## gas-phase oxidative addition of HBr to Ni(CO)₃ to form NiHBr(CO)₃
ωB97X-D3(BJ) results
entropy of reaction at 298 K and 1 bar: -140.0 J/(mol K)
zero-point energy difference (products minus reactants): 7.5 kJ/mol

## reaction of Si(CH₃)₂(N(CH₃)₂)(OCH₃) with CH₃OH in the gas phase to give Si(CH₃)(N(CH₃)₂)(OCH₃)₂ and CH₄
ωB97X-D3(BJ) results
entropy of reaction at 298 K and 1 bar: -27.0 J/(mol K)
zero-point energy difference (products minus reactants): -1.2 kJ/mol